At the r2SCAN+U level, MgCr2O4 (Fd-3m) shows an average partial charge on magnesium by Bader partitioning of 1.75 e, an average partial charge on chromium by Bader partitioning of 1.85 e and an average partial charge on oxygen by Bader partitioning of -1.36 e. According to r2SCAN+rVV10, monoclinic CsAgZrTe3 (P21/m) has an average partial charge on cesium by Bader partitioning of 0.77 e, an average partial charge on silver by Bader partitioning of 0.05 e, an average partial charge on zirconium by Bader partitioning of 1.82 e and an average partial charge on tellurium by Bader partitioning of -0.88 e.